{"formula": "the transition state of the gas-phase reaction MoCl5 + Si(NH2)(OSiH3)3 → Mo(NHSi(OSiH3)3)Cl4 + HCl", "case": "doublet path; second reactant: a molecular model of an amino group on oxide; surface modeled: silicon oxynitride", "xc": "ωB97X-D3(BJ)", "bond-forming H···Cl distance [Å]": 1.40, "Mayer bond order of the forming H-Cl bond": 0.71}
{"formula": "gaseous RuOCl2⁺", "case": "doublet, cation of: dichlorooxoruthenium", "xc": "r²SCAN-D4//ωB97X-D3(BJ)", "quartet-state electronic energy with respect to the doublet state [eV]": 0.11}
{"formula": "aqueous cleavage of the In-O bond of In(OH)2(H2O)-OGa(OH)2(H2O) (a cluster model of an oxide of In, Ga, Zn or Sn, such as IGZO or ITO) by oxalic acid", "case": "1 M etchant, 3 more waters treated explicitly, bond from the metal to the incoming group forms first", "xc": "r²SCAN-D4/SMD//B3LYP-D4", "remark": "this method missed its lab check; no saddle was found, so a constrained structure stands in for it; includes the metal's uptake of water; the metal may hold too few waters; forms with a further bridge, which can be much lower, were left out", "ΔG of TS2 vs. separated reactants (In–O formation, 25 °C) [kJ mol⁻¹]": -54.9}
{"formula": "Cl segregant at the Ti-terminated Cu(111)/TiN(111) coincidence interface", "case": "minimum-energy site, areal solute density 1/0.66 nm⁻², commensurate 4:3 surface cells, θ = 30°, ε(TiN) = -2.4%, -2.4%", "xc": "DFT (r2SCAN)", "remark": "an idealized interface, with no sites tried inside the TiN", "shortest Cl-Cu distance from the solute [Å]": 2.24, "shortest Cl-Ti distance from the solute [Å]": 2.31, "shortest Cl-N distance from the solute [Å]": 2.94, "Hirshfeld magnetic moment of the Cl solute [Bohr magnetons]": 0.00, "Voronoi polyhedral volume of the Cl solute atom [Å^3]": 13.6}
{"formula": "SrTiO3 perovskite with 2 N on O sites and 1 oxygen vacancy per 4 f.u.", "case": "most favorable arrangement found, cell and ions relaxed, space group P1, referred to pseudo-cubic axes a ≤ b ≤ c", "xc": "DFT (PBEsol)", "remark": "not checked against measurements; omits the quantum motion that keeps real SrTiO3 non-polar; includes local shifts around the defects", "average Ti polar off-centering along a [Å]": 0.003, "average b-axis polar displacement of titanium atoms [Å]": 0.087, "polar displacement parallel to c averaged over titanium sites [Å]": 0.024}
{"formula": "pseudomorphic W on 1L-WS2", "case": "film thickness 1 ML", "xc": "r²SCAN+rVV10", "vacuum level relative to the Fermi level [eV]": 4.80, "min. distance, first deposited layer to substrate sulfur atoms [Å]": 2.33, "net Bader charge per atom of the first layer [e]": 0.61, "size of the outermost atomic layer's Hirshfeld spin moment, per atom [Bohr magnetons]": 0.00, "surface-layer d-band centre with respect to the Fermi level [eV]": -0.35}
{"formula": "Ru-terminated RuAl(210) surface, CsCl structure type, atomically flat and clean", "case": "minimal surface repeat unit", "xc": "r²SCAN + Boltzmann transport", "remark": "this method missed its lab check on pure metals", "diffuse scattering fraction 1 - p (0 for specular scattering)": 0.703, "current-direction-averaged slope of film resistivity versus inverse thickness per surface, thick-film limit [μΩ cm nm]": 7.10, "one surface's contribution to (ρ − ρ_0)d in a thick film with current along [001] [μΩ cm nm]": 1.45, "one surface's contribution to (ρ − ρ_0)d in a thick film with current along [1-20] [μΩ cm nm]": 12.75, "complement of the specularity parameter, 1 - p, before structural relaxation (0 for specular scattering)": 0.693, "surface-scattering contribution to the resistivity–thickness product per surface, thick-film limit, for fully diffuse scattering (p = 0) [μΩ cm nm]": 10.10}
{"formula": "adsorbed Al cluster of size n = 2 on Ru(0001)", "case": "most stable structure located, not reacted with the substrate", "xc": "DFT (PBEsol)", "remark": "the same calculation in r2SCAN+rVV10 missed its lab check", "energy released per atom when isolated adatoms aggregate into the cluster (positive if exothermic) [eV]": 0.00, "energy to remove one atom from the cluster as an isolated adatom [eV]": 0.01, "energy per metal atom referenced to the bulk phase of the metal [eV]": -0.70, "E_b = (E_slab + n E_atom − E_cluster/slab)/n [eV]": 4.50}
{"formula": "the reaction AlClF* → AlF* + Cl* on Al-terminated Al3Ti(110)", "xc": "r²SCAN+rVV10//rev-vdW-DF2", "remark": "the same calculation in rev-vdW-DF2 missed its lab check", "activation energy from the adsorbed reactant [eV]": 0.55}
{"formula": "Ta3N5", "sg": "No. 63", "case": "F at an interstitial site (F_i)", "xc": "hybrid DFT (HSE06)", "remark": "a lower state may be missing; the guest may have taken a host atom's site; this method missed its lab check", "maximum stable charge state [e]": 3}
{"formula": "bare (10-10) surface of β-Si3N4", "case": "etch step Cl2(g) → Cl (on 1 N) + Cl (on 1 Si), with the surface's N-Si parted (Cl2 breaking its Cl-Cl bond), computational cell spanning 1.32 nm² in the surface plane", "xc": "r²SCAN+rVV10", "ΔZPE of reaction, from isolated reactants to product [eV]": 0.05}
{"formula": "reaction HiPr-amd* → iPr-amd* + H* on Co/Si-terminated CoSi2(110)", "case": "HiPr-amd: N,N'-diisopropylacetamidine, iPr-amd: N,N'-diisopropylacetamidinate", "xc": "rev-vdW-DF2", "remark": "this method missed its lab check", "activation energy from the adsorbed reactant [eV]": 0.72, "transition-state energy referenced to the vapor-phase reactant [eV]": -1.01}
{"formula": "rutile-type TiO2", "case": "(100) film clamped to the lattice of IrO2, space group Pnn2", "xc": "r²SCAN+rVV10", "remark": "not checked against measurements", "O-projected weight of the valence band edge": 1, "Ti weight at the conduction band minimum (CBM)": 0.95, "O weight at the conduction band minimum (CBM)": 0.05}
{"formula": "bulk SiGe (F-43m) in which 1.56% of the silicon sites are occupied by bismuth (impurity density 3.7×10²⁰ cm⁻³)", "case": "ordered alloy phase, neutral dopant superlattice, r2SCAN cell parameters of the undoped host, -43m symmetry at the dopant", "xc": "DFT (r2SCAN)", "remark": "not checked against measurements", "mean radius R_1 of the first coordination shell of Bi [Å]": 2.675, "distance of Bi from the ideal lattice position [Å]": 0.00, "avg. NN bond length of the replaced host atom (undoped) [Å]": 2.402}
{"formula": "amorphous InGaZnO4 (cooled at 3 K/ps)", "case": "O atom (bonded to 3 In and 1 Ga at 1.87 to 2.43 Å), defect-free, quenched sample 2", "xc": "HSE06 on r²SCAN geometries", "remark": "such values missed their lab check; a learned potential made the glass", "¹⁷O C_Q [MHz]": -2.77}
{"formula": "gas-phase reaction MnCp(CO)2(SMe2) → MnCp(CO)(SMe2) + CO", "xc": "a collision-limit estimate on PBE0-D3(BJ)", "remark": "not checked against measurements", "log₁₀ of the upper-bound high-pressure-limit rate coefficient in s⁻¹ at 200 °C": 1.0, "log₁₀ of the upper-bound high-pressure-limit rate coefficient in s⁻¹ at 300 °C": 4.2, "log₁₀ of the upper-bound high-pressure-limit rate coefficient in s⁻¹ at 400 °C": 6.5}
{"formula": "ZrO2, antipolar o-phase (Pbca), Y on 6.25% of cation sites, 1.56% of O sites vacant for charge compensation and another 3.12% of O sites vacant without compensation", "case": "unstressed, disorder represented by a single Zr30Y2O61 quasirandom cell", "xc": "DFT (LDA)", "remark": "not checked against measurements", "relative energy (polar Pca2_1 phase = 0) [meV per formula unit]": -6.8}
{"formula": "GeAsSe", "sg": "No. 52", "case": "F at an interstitial site (F_i)", "xc": "DD-RSH-CAM", "d_NN(F–As) at q = +1 [Å]": 1.71, "d_NN(F–Ge) at q = -1 [Å]": 1.84}
{"formula": "reaction CH3CHF2(g) + e⁻ → CHF2CH2(g) + H⁻(g)", "case": "parent molecule: 1,1-difluoroethane", "xc": "PBE0-D3(BJ)//ωB97X-D3(BJ)", "remark": "not checked against measurements", "0 K thermochemical limit for the reaction [eV]": 3.72}
{"formula": "GaAs", "sg": "No. 216", "case": "(111) equi-biaxial tensile straining with free Poisson relaxation perpendicular to the plane", "xc": "DFT (r2SCAN)", "small-strain biaxial modulus [GPa]": 170}
{"formula": "free-standing ZrO2 slab (parent phase: polar orthorhombic Pca21, orientation: (010), cation layers: 4)", "case": "polar along c, each face carrying 2 × 2 F in place of 2 O per 27 Å²", "xc": "PBEsol on r²SCAN+rVV10 geometries", "remark": "not checked against measurements", "ΔE_bulk of the parent phase relative to the m-phase (P21/c) [meV per cation]": 52.3}
{"formula": "ion-pair production in the gas phase (e + SeF6 → SeF5⁺ + F⁻ + e)", "xc": "CCSD(T)//ωB97X-D3(BJ)", "remark": "not checked against measurements", "0 K thermochemical limit for the reaction [eV]": 11.19}
{"formula": "wurtzite AlN", "sg": "No. 186", "case": "C dopant on a N site paired with H at an interstitial site (C_N–H_i), charge -1, spin 1/2, about Cs symmetry, nucleus: Al with 4 N at 1.90 to 1.93 Å and 1 H at 2.10 Å, 2.1 Å from the atom with the most spin, mean of 2 alike", "xc": "hybrid DFT (HSE06)", "remark": "this charge is never the stable one; the isotropic part lacks core polarization", "aluminum-27 A-tensor principal value closest to zero [MHz]": -5.31, "intermediate-magnitude principal value of the ²⁷Al hyperfine tensor [MHz]": -15.4, "largest-magnitude principal component of A(²⁷Al) [MHz]": -15.5}
{"formula": "fluorosilicate glass (SiOF) with 7% F (modelled as Si36F8O68)", "case": "reaction Si-O + HF → Si-F + H-O of one molecule with one Si-O bond, at one 1.62 Å bond picked as typical, with the attacked Si bonded to 4 O, and the leaving O to 2 Si at an angle of 142° to the bond", "xc": "r²SCAN+rVV10", "remark": "the glass is a bond-switching model", "computed HOMO–LUMO gap at Γ of the initial molecule-free cell [eV]": 6.45, "computed Γ-point electronic gap of the cell in the initial state (molecule in place, not yet reacted) [eV]": 6.42, "computed Γ-point band gap of the cell at the transition state [eV]": 6.35, "computed zone-center band gap of the reacted supercell [eV]": 6.38}
{"formula": "monoclinic HfO2", "case": "H at an interstitial site paired with N at an interstitial site (H_i–N_i), charge +2, atom: N with 1 H at 1.03 Å, 2 O at 1.44 to 1.45 Å and 3 Hf at 2.45 to 2.93 Å, part of the defect", "xc": "r²SCAN ΔSCF", "remark": "such values missed their lab check", "N 1s XPS chemical shift vs. N on the O site (q = -1) [eV]": 7.83, "initial-state contribution to the N 1s core-level shift relative to substitutional N on the O site in charge state -1 [eV]": 6.97, "final-state contribution to the N 1s core-level shift relative to N on the O site in charge state -1 [eV]": 0.86}
{"formula": "gas-phase reaction Ti(vinyl)(NMe2)3 → TiH(NMe2)3 + C2H2", "xc": "CCSD(T)//PBE0-D3(BJ)", "remark": "not checked against measurements", "ΔH‡_298K for a single step [kJ mol⁻¹]": 198.4}
{"formula": "Pca2₁ HfO2 with Gd on 3.12% and Ta on 3.12% of the cation sites", "case": "mechanically free, single Hf30GdTaO64 SQS, monodomain, long axis as 1, polarization as 3, sign of P taken from the fluorite reference", "xc": "DFT (PBEsol)", "remark": "not checked against measurements", "d33 [pm/V]": -2.1, "d31 [pm/V]": -2.9, "d32 [pm/V]": -1.8, "d15 [pm/V]": -2.6, "d24 [pm/V]": 7.9, "d33,f piezo coefficient of a clamped thin film (c-axis direction) [pm/V]": -3.62}
{"formula": "aluminum substituted for titanium at the (131) twin boundary in C54-structured TiSi2", "case": "replacing Ti at 0.4 Å from the GB plane, one solute per 0.73 nm² of boundary, axes chosen so that a < b < c", "xc": "DFT (r2SCAN)", "remark": "not checked against measurements", "E_seg relative to a substitutional site in bulk TiSi2 (negative if bound) [eV]": -0.15}
{"formula": "amorphous phase of In-Ga-Zn-O with 4:1:1 cation stoichiometry", "case": "O atom (neighbours Zn at 1.98 Å (which has 4 O), In at 2.10 Å (5 O), Zn at 2.12 Å (5 O), In at 2.26 Å (6 O); 3.82 Å from the defect) at interstitial H (charge -1; as H on metal; nearest metals In at 1.8 Å, In at 2.0 Å, In at 2.4 Å, In at 3.2 Å and In at 3.6 Å)", "xc": "HSE06 on r²SCAN geometries", "remark": "such values missed their lab check; a learned potential made the glass; the structure isn't a minimum in HSE06; usually not the lowest form at this charge; includes a lasting rearrangement of the glass", "¹⁷O C_Q [MHz]": 2.27, "EFG tensor asymmetry": 0.78}
{"formula": "dissociative electron ionisation of an isolated Co(CO)2(NO)(OH2) molecule into Co(CO)2(NO)⁺, neutral H2O and 2 outgoing electrons", "xc": "PBE0-D3(BJ)//ωB97X-D3(BJ)", "remark": "not checked against measurements", "0 K thermochemical limit for the reaction [eV]": 8.09}
{"formula": "4H-SiC(0001), with one OH on each top Si atom", "case": "ordered monolayer of the silanetriol C8H20O3Si (O-H* + R-Si(OH)3 → O-Si(OH)2R* + H2O, R = octyl), molecules packed at 4.88 per nm², 2 to a cell", "xc": "rev-vdW-DF2", "remark": "this kind of calculation missed its lab check; on the hexagonally stacked one of this polytype's two terraces; the silanes aren't cross-linked", "height of the monolayer's topmost atom above that of the uncoated surface, excluding hydrogen atoms [Å]": 11.0}
{"formula": "model 2 of the GeO2/Ge(001) interface", "case": "O atom (bonded to 2 Ge at 1.75 Å with an angle of 132°; 3.6 Å from the defect's centre; 1.0 Å into the Ge from the interface) at a Ge dangling bond (backed by two O and one Ge) (charge -1; 1.5 Å into the amorphous GeO2 from the interface) in a stack", "xc": "PBEsol ΔSCF on HSE06 geometries", "remark": "atoms' shifts narrowly missed their lab check; one small model of the interface", "O 1s core-level shift relative to the same atom in the defect-free structure [eV]": -0.27, "O 1s initial-state shift referenced to the same atom without the defect [eV]": -0.25, "final-state component of the O 1s CLS vs. the same atom in the defect-free cell [eV]": -0.02}